1. transition state of phosphorus in-diffusion at the (10-11) surface of ruthenium, P coverage 1.5 nm⁻², path between the lowest-energy surface site and the lowest-energy site at 2.15–4.3 Å depth: rev-vdW-DF2 (remark: the saddle leads to a state with a displaced host atom) vibrational frequency of P in the fixed host (lower of two modes across the path) 438 cm⁻¹, vibrational frequency of P in the fixed host (higher of two modes across the path) 536 cm⁻¹